Within DFT-PBEsol, trigonal Na2PdC2 (space group P-3m1, no. 164) is found to have a minimum optical phonon frequency ω_min at the Γ point (imaginary modes negative) of 87.28 1/cm. In3PAs2 (space group P3m1) (+1% uniaxial strain along [0001]) was studied in GFN1-xTB (tight binding), where its minimum optical phonon frequency ω_min at the Γ point (imaginary modes negative) equals 20.69 1/cm. Within PET-OMat-S (machine-learned potential), trigonal PbHfNSb (space group P3m1, no. 156) is found to have a minimum optical phonon frequency ω_min at the Γ point (imaginary modes negative) of 17.67 1/cm. Within DFT-r2SCAN, cubic Zn2HfZrO6 (space group Fm-3m, no. 225) is found to have a minimum optical phonon frequency ω_min at the Γ point (imaginary modes negative) of -356.3 1/cm. tetragonal LiAlCl4 (lithium tetrachloroaluminate) (space group P-42c, no. 112) was studied in PET-OMat-S (machine-learned potential), where its minimum optical phonon frequency ω_min at the Γ point (imaginary modes negative) equals 48.23 1/cm. hexagonal AuCl (gold(I) chloride) (space group P63mc, no. 186) was studied in PET-MAD-S 1.6+D3(BJ) (machine-learned potential), where its minimum optical phonon frequency ω_min at the Γ point (imaginary modes negative) equals -75.29 1/cm. grattarolaite (Fe3PO7) (space group R3m, no. 160) was studied in DFT-PBEsol (remark: not the ground state; doubtful), where its minimum optical phonon frequency ω_min at the Γ point (imaginary modes negative) equals 50.63 1/cm. Within PBE+D3, cubic gallium antimonide (+1.6% axial strain in the [001] direction) is found to have a minimum optical phonon frequency ω_min at the Γ point (imaginary modes negative) of 211.7 1/cm. Within MACE-MPA-0+D3(BJ) (machine-learned potential), a sheet of BiSbSTe2 (+1.5% biaxial strain in its plane) is found to have a minimum optical phonon frequency ω_min at the Γ point (imaginary modes negative) of 39.28 1/cm. monoclinic NaTlSb2Te4 (space group C2/m, no. 12) was studied in PET-OMAD-S (machine-learned potential), where its minimum optical phonon frequency ω_min at the Γ point (imaginary modes negative) equals 45.32 1/cm. Within EAM (force field), L12 AuCu3 (space group Pm-3m) (+3% uniaxial strain along [001], other dimensions held) is found to have a minimum optical phonon frequency ω_min at the Γ point (imaginary modes negative) of 112.0 1/cm. Within DFT-PBE, hexagonal sodium antimonide (space group P63/mmc, no. 194) is found to have a minimum optical phonon frequency ω_min at the Γ point (imaginary modes negative) of 50.90 1/cm.